crystal; system; method; remark; result
amorphous In-Zn mixed oxide with a molar In-to-Zn ratio of 1:1; "O atom (bonded to 1 In and 3 Zn; 2.94 Å from the defect) at interstitial H (charge -1; as H on metal; nearest metals Zn at 1.7 Å, In at 1.9 Å, Zn at 2.9 Å, Zn at 3.3 Å and Zn at 3.4 Å)"; r2SCAN; "such values missed their lab check; a learned potential made the glass; usually not the lowest form at this charge; includes a lasting rearrangement of the glass"; "¹⁷O quadrupole coupling constant (C_Q) -2.30 MHz; EFG asymmetry parameter η 0.62"
a-In–Ga–Zn–O with cation ratio In:Ga:Zn = 1:4:1; O atom (bonded to 3 Ga at 1.85 to 2.09 Å) (the higher in coupling of 2 such), quenched sample no. 8, free of defects; HSE06 on r2SCAN geometries; "such values missed their lab check; a learned potential made the glass"; ¹⁷O quadrupole coupling constant (C_Q) 4.49 MHz
amorphous In-Zn mixed oxide with a molar In-to-Zn ratio of 2:1; O atom (bonded to 4 In at 2.10 to 2.27 Å), quenched sample no. 6, free of defects; HSE06 on r2SCAN geometries; "such values missed their lab check; a learned potential made the glass"; ¹⁷O quadrupole coupling constant (C_Q) -2.08 MHz
amorphous In-Zn mixed oxide with a molar In-to-Zn ratio of 1:3; "O atom (neighbours Zn at 1.85 Å (which has 3 O), Zn at 1.89 Å (4 O), Zn at 1.89 Å (4 O); 3.74 Å from the defect) at an O vacancy (charge 0; the missing O was bonded to 1 In and 3 Zn; nearest metals Zn at 1.8 Å, Zn at 1.9 Å, In at 2.2 Å, Zn at 2.8 Å and Zn at 3.4 Å)"; LAK on r2SCAN geometries; "such values missed their lab check; a learned potential made the glass"; "¹⁷O quadrupole coupling constant (C_Q) 3.06 MHz; EFG asymmetry parameter η 0.76"
amorphous Ga-Zn mixed oxide with a molar Ga-to-Zn ratio of 2:1; O atom (bonded to 2 Ga and 1 Zn at 1.82 to 2.01 Å) (the higher in coupling of 2 such), quenched sample no. 7, free of defects; r2SCAN; "such values missed their lab check; a learned potential made the glass"; "¹⁷O quadrupole coupling constant (C_Q) 5.08 MHz; EFG asymmetry parameter η 0.86"
a-In–Ga–Zn–O with cation ratio In:Ga:Zn = 2:3:1; "O atom (bonded to 1 In and 2 Ga; 3.94 Å from the defect) at an O vacancy (charge +2; the missing O was bonded to 2 In and 2 Zn; nearest metals In at 1.8 Å, Zn at 2.0 Å, Zn at 2.3 Å, In at 3.0 Å and Ga at 3.3 Å)"; r2SCAN; "such values missed their lab check; a learned potential made the glass; the sign means little, as η is near 1"; "¹⁷O quadrupole coupling constant (C_Q) 4.20 MHz; EFG asymmetry parameter η 0.93"
amorphous In-Ga oxide (In:Ga = 1:1); O atom (bonded to 1 In and 2 Ga at 1.85 to 2.08 Å), defect-free, quenched sample 6; HSE06 on r2SCAN geometries; "such values missed their lab check; a learned potential made the glass"; ¹⁷O quadrupole coupling constant (C_Q) 5.14 MHz
amorphous In-Ga-Zn oxide (In:Ga:Zn = 1:2:1); "O atom (neighbours Ga at 1.81 Å (which has 4 O), In at 2.07 Å (4 O), In at 2.42 Å (6 O); 2.03 Å from the defect) at an O vacancy (charge +2; the missing O was bonded to 1 In and 2 Ga; nearest metals Ga at 2.0 Å, In at 2.4 Å, Ga at 3.0 Å, Ga at 3.1 Å and Ga at 3.2 Å)"; LAK on r2SCAN geometries; "such values missed their lab check; a learned potential made the glass"; "¹⁷O quadrupole coupling constant (C_Q) 5.75 MHz; EFG asymmetry parameter η 0.37"